DFT results

We ran r2SCAN+rVV10 on KCu<sub>2</sub>S<sub>3</sub> in Cmcm and found that its modulus of rigidity (G) is 14 GPa and its Young modulus is 37 GPa.
When Ti5NbC3 in C2/m is calculated with r2SCAN, the modulus of rigidity (G) is 119 GPa and the Young modulus is 299 GPa.
When Sc2Au2Sn in P4/mbm is calculated with r2SCAN, the modulus of rigidity (G) is 45 GPa and the Young modulus is 119 GPa.
We ran r2SCAN on Fe2Ni9Cu in P4/mmm and found that its modulus of rigidity (G) is 99 GPa and its Young modulus is 256 GPa.
We ran r2SCAN on beta-Li<sub>3</sub>BN<sub>2</sub> and found that its modulus of rigidity (G) is 37 GPa and its Young modulus is 94 GPa.
When AgVAs2S6 in P1 is calculated with r2SCAN+rVV10, the modulus of rigidity (G) is 18 GPa and the Young modulus is 46 GPa.
We ran r2SCAN on Mg7Ga in P-6m2 and found that its modulus of rigidity (G) is 21 GPa and its Young modulus is 55 GPa.
We ran r2SCAN+rVV10 on KNa4Cl5 in R-3m and found that its modulus of rigidity (G) is 16 GPa and its Young modulus is 40 GPa.
We ran r2SCAN on TaSiAs in P4/nmm and found that its modulus of rigidity (G) is 109 GPa and its Young modulus is 269 GPa.
When Cr3Rh3S8 in P-1 is calculated with r2SCAN, the modulus of rigidity (G) is 51 GPa and the Young modulus is 131 GPa.
When MgCN<sub>2</sub> in R-3m is calculated with r2SCAN+rVV10, the modulus of rigidity (G) is 27 GPa and the Young modulus is 76 GPa.
When NaSr<sub>4</sub>B<sub>3</sub>N<sub>6</sub> in Im-3m is calculated with r2SCAN, the modulus of rigidity (G) is 44 GPa and the Young modulus is 111 GPa.
When HfZr2N4 in I-42d is calculated with r2SCAN, the modulus of rigidity (G) is 113 GPa and the Young modulus is 285 GPa.
When Ca<sub>3</sub>Al<sub>2</sub>P<sub>4</sub> in C2/c is calculated with r2SCAN, the modulus of rigidity (G) is 39 GPa and the Young modulus is 98 GPa.
We ran r2SCAN on MnCo<sub>5</sub>Ga<sub>4</sub> in R-3m and found that its modulus of rigidity (G) is 75 GPa and its Young modulus is 198 GPa.
We ran r2SCAN+U on LaMoO4 in C2/c and found that its modulus of rigidity (G) is 55 GPa and its Young modulus is 144 GPa.
We ran r2SCAN+U+rVV10 on Ra<sub>8</sub>Y<sub>4</sub>CuMo<sub>3</sub>O<sub>24</sub> in I4/mmm and found that its modulus of rigidity (G) is 73 GPa and its Young modulus is 186 GPa.
When SrLa<sub>4</sub>H<sub>10</sub> in R-3m is calculated with r2SCAN, the modulus of rigidity (G) is 34 GPa and the Young modulus is 85 GPa.
We ran r2SCAN+rVV10 on LiMnO4·3H2O in P63mc and found that its modulus of rigidity (G) is 17 GPa and its Young modulus is 43 GPa.
When HgCd<sub>4</sub>S<sub>5</sub> in I-4 is calculated with r2SCAN+rVV10, the modulus of rigidity (G) is 15 GPa and the Young modulus is 43 GPa.
We ran PBEsol on VAl in Cmmm and found that its modulus of rigidity (G) is 85 GPa and its Young modulus is 215 GPa.
When HfNbInC in P6<sub>3</sub>mc is calculated with r2SCAN, the modulus of rigidity (G) is 102 GPa and the Young modulus is 252 GPa.
When YZrFe<sub>4</sub> in F-43m is calculated with r2SCAN, the modulus of rigidity (G) is 70 GPa and the Young modulus is 174 GPa.
When LiTcO4 in P21/c is calculated with r2SCAN+rVV10, the modulus of rigidity (G) is 15 GPa and the Young modulus is 38 GPa.
When 2H-WTe<sub>2</sub> is calculated with r2SCAN+rVV10, the modulus of rigidity (G) is 32 GPa and the Young modulus is 77 GPa. In the lab, WTe2 (Pmn21) shows a Young's modulus of 149.1 GPa (monolayer).
We ran r2SCAN+rVV10 on CdAlSbS in Pca2<sub>1</sub> and found that its modulus of rigidity (G) is 24 GPa and its Young modulus is 62 GPa.
When Ni<sub>2</sub>Pd<sub>13</sub> in P-1 is calculated with r2SCAN, the modulus of rigidity (G) is 58 GPa and the Young modulus is 156 GPa.
When AgZn2AlSe4 in I-42m is calculated with r2SCAN, the modulus of rigidity (G) is 24 GPa and the Young modulus is 64 GPa.
We ran r2SCAN+rVV10 on RbAg<sub>2</sub>I<sub>3</sub> in Cmcm and found that its modulus of rigidity (G) is 6 GPa and its Young modulus is 17 GPa.
We ran r2SCAN on Th<sub>2</sub>SnN<sub>2</sub> in I4/mmm and found that its modulus of rigidity (G) is 35 GPa and its Young modulus is 88 GPa.
We ran r2SCAN on SrLaIn in Pnma and found that its modulus of rigidity (G) is 21 GPa and its Young modulus is 50 GPa.
When Ti<sub>3</sub>Se<sub>4</sub> in P6<sub>3</sub>/m is calculated with r2SCAN, the modulus of rigidity (G) is 41 GPa and the Young modulus is 99 GPa.